{"compound": "SbInSe2", "space_group": "Cm", "method": "BEEF-vdW", "calculated bandgap [eV]": 0.54}
{"compound": "LiCaYF6", "space_group": "P3", "method": "PET-MAD-S 1.6 (machine-learned potential)", "lowest optical phonon frequency at Γ (imaginary shown as negative) [cm^-1]": 150.1}
{"compound": "rhombohedral Al4C3", "system": "uniaxially strained by +2% along [11-20]", "method": "PBEsol on HSE06 bands+SOC", "isotropically averaged electron mobility μe at 300 K [cm²/Vs]": 179.1, "μn (∥ stress, 300 K) [cm²/Vs]": 405.0, "average electron mobility perpendicular to the stress at 300 K [cm²/Vs]": 66.15, "μh (300 K, directional average) [cm²/Vs]": 56.89, "hole mobility parallel to the applied stress at 300 K [cm²/Vs]": 30.74, "300 K mobility of holes averaged over directions perpendicular to the stress [cm²/Vs]": 69.96}
{"compound": "Al6N2P2SbAs", "space_group": "P1", "method": "LAK", "remark": "doubtful: it includes the strain energy of another functional's geometry", "mixing energy relative to Al3NPSb and Al3NPAs in the Cm structure [meV/atom]": 11.05}